compound & space group & system & lab value & functional & remark & low-frequency dielectric constant \\
\hline
Mg2Zn2S3Se & P3m1, No. 156 & -1% uniaxial strain along [11-20] & - & PBEsol & - & 8 \\
MgCd5Te6 & C222 & - & - & PBEsol & doubtful & 11 \\
Ga3AlP2As2 & Pmm2, No. 25 & at 1 GPa & - & PBEsol & doubtful & 13 \\
Be3MgCd2Se6 & C2, No. 5 & - & - & PBEsol & - & 9 \\
Cs2Bi2O5 & P1, No. 1 & -1.5% uniaxial strain along [100] & - & r2SCAN & doubtful: this method may have relaxed the cell to another structure than the given one & 10 \\
Be6S5O & P31m, No. 157 & -0.8% biaxial strain in the (0001) plane & - & PBEsol+D3(BJ) & - & 8 \\
zinc-blende ZnSe & - & at 2 GPa & ZnSe (cubic, F-43m) at ambient pressure: static permittivity = 9.1 (300 K) & PBEsol & - & 10 \\
InGaSSe & Pmn21, No. 31 & - & - & r2SCAN & doubtful: it relaxed to a cell whose proportions differ from the given one's by over 8% & 13 \\
Lu2SSe2 & Immm & - & - & PBEsol & doubtful & 18 \\
SrZnC2O6 & R-3, No. 148 & +1.5% biaxial strain in the (10-10) plane, other dimensions held & - & PBEsol & - & 12 \\
Cs2GeCl5I & I4mm, No. 107 & -0.75% biaxial strain in the (110) plane & - & PBEsol & doubtful & 8 \\
Rb2AgRhF6 & Fm-3m, No. 225 & on the lattice of Cs2AgRhF6 & - & PBEsol & doubtful & 11 \\
orthorhombic bismuth metasilicate & Cmc21, No. 36 & -1.5% biaxial strain in the (100) plane, other dimensions held & unstrained Bi2SiO5 (orthorhombic, Cmc21): static permittivity = 30 & PBEsol & - & 31 \\
Zn4S2SeTe & I-42m, No. 121 & - & - & r2SCAN & - & 10 \\
CuAgGa2Br8 & C2, No. 5 & - & - & r2SCAN & - & 5 \\
LiBC4P4 & P-43m, No. 215 & - & - & r2SCAN & - & 4 \\